Calculated properties

Task: estimate the an optimally tuned hybrid with spin-orbit coupling result for Ba₄Ge₃S₉Cl₂ (space group P6₃) (on the r2SCAN+rVV10 structure).
Answer: calculated band gap 4.62 eV
Measurements on it find a band gap of 2.91 eV (hexagonal).

Task: estimate the vdW-DF-cx result for corundum-type Ti2O3 (space group R-3c).
Answer: calculated band gap 0.00 eV
Experiment gives Ti2O3 (R-3c) a band gap of 0.1 eV (α, approximate value).

Task: estimate the GLLB-SC result for boron subphosphide (B₆P) (space group R3̄m) (on the r2SCAN structure).
Answer: calculated band gap 3.59 eV
When it is measured, the band gap is 3.4 eV (rhombohedral, 298 K, indirect).

Task: estimate the G0W0 from HSE06 result for rock-salt vanadium monoxide (on the r2SCAN+U structure).
Answer: calculated band gap 3.29 eV